Computed values

Crystal  Space group  Case  Theory  Remark  Result
Ag2AuSn  P-6m2  -  DFT-r2SCAN  -  ρλ product along [001] 13.10 10⁻¹⁶ Ω m²; ν_VRH 0.454; speed of sound (longitudinal, polycrystalline) 2.917 km/s; transverse elastic wave velocity in the polycrystal 0.849 km/s; elastic-constant Debye temperature T_D 107.0 K
LiAgGe  P63mc  on the lattice of LiGaGe  DFT-r2SCAN  -  ρλ product along [001] 8.816 10⁻¹⁶ Ω m²
B1 titanium(IV) carbide  -  +1.6% (001) biaxial strain  DFT-r2SCAN  -  ρλ product along [001] 23.26 10⁻¹⁶ Ω m²; strain-induced change in total energy 9.026 meV/atom; ⟨σ_∥⟩ (tension positive) 8.672 GPa
CaPt5  P6/mmm  -  DFT-PBEsol  -  ρλ product along [001] 8.611 10⁻¹⁶ Ω m²
L12 Ga3Sc  Pm-3m  -0.75% (111) biaxial strain  DFT-PBEsol  -  ρλ product along [001] 9.032 10⁻¹⁶ Ω m²; strain-induced change in total energy 0.971 meV/atom; ⟨σ_∥⟩ (tension positive) -1.188 GPa
B11 AgTi  -  -1.5% (001) biaxial strain  DFT-PBEsol  -  ρλ product along [001] 16.86 10⁻¹⁶ Ω m²; ⟨σ_∥⟩ (tension positive) -2.365 GPa
CuPt  P-6m2  -  LDA (VWN)  -  ρλ product along [001] 12.41 10⁻¹⁶ Ω m²
delafossite CoO2Pt  -  +1.5% (0001) biaxial strain  DFT-r2SCAN  doubtful  ρλ product along [001] 32290 10⁻¹⁶ Ω m²